YHfPt6 in Cmmm, Cmmm order
functional: MACE-MPA-0 (machine-learned potential)
isotropic aggregate VS: 2.280 km s⁻¹
θD from the mean sound velocity: 295.3 K

Ba2CuAg3O4 in C2/m, +2.4% biaxial strain in the (001) plane
functional: r2SCANh
calculated E_gap: 2.6 eV

TaIr3 in I4/mmm
functional: MACE-MPA-0 (machine-learned potential)
K0: 373 GPa

V5Mo4 in P-3m1, on the lattice of Nb5Mo4
functional: DFT (PBEsol)
density of states N(E) averaged over approximately EF ± 0.2 eV: 1.162 states/eV per atom

Cu2ZnGeTe4 in I-42m
functional: DFT (r2SCAN)
cell length a: 6.027 Å
cell length c: 11.98 Å
calculated density: 5.919 g/cm^3
mean nearest-neighbor separation: 2.580 Å
observed: a = 5.954 Å (reported as stannite, Cu/Zn disorder likely, X-ray diffraction), density = 6.067 g/cm³ (stannite, 300 K, X-ray)

PbCd4S3Te2 in I4/mmm
functional: hybrid DFT (HSE06)
density of states N(E) averaged over approximately EF ± 0.2 eV: 0.076 states/eV per atom

TaNb3W2Mo6 in Immm, at 12 GPa
functional: DFT (PBEsol)
cell volume per atom: 15 Å³ per atom

AuSi4 in Ccce
functional: HSE03
remark: doubtful: the k-mesh, or the interpolation on it, may be too coarse
density of states N(E) averaged over approximately EF ± 0.2 eV: 0.333 states/eV per atom

SnReS2Se2 in Pm, at 4 GPa
functional: r2SCAN+rVV10
cell volume per atom: 20 Å³ per atom

CdTeMoO6 in P-42_1m, +2% uniaxial strain along [110]
functional: r2SCAN+rVV10
calculated E_gap: 3.4 eV
observed: unstrained CdTeMoO6 (tetragonal, P-421m): band gap = 3.59 eV

MnGaGe in P4/nmm, +2% biaxial strain in the (001) plane, other dimensions held
functional: DFT (PBEsol)
remark: doubtful
total energy per atom referenced to zero strain: 10.56 meV atom⁻¹

Rb2Ag2HfSe4 in C222
functional: DFT (r2SCAN)
effective mass of electrons: 0.35 m₀

MgVF6 in C2/m, +2% biaxial strain in the (100) plane, other dimensions held
functional: hybrid DFT (HSE06)
remark: doubtful
calculated E_gap: 3.1 eV

Co2AgNi in P4/mmm
functional: DFT-LDA
magnetization M: 1.0 μ_B/atom

Mn2Ge in P63/mmc, -3% uniaxial strain along [0001], other dimensions held
functional: mBEEF
magnetization M: 2.1 μ_B/atom

CS2 (carbon disulphide) in Cmce, at 1.5 GPa
functional: DFT-LDA
cell volume per atom: 20 Å³ per atom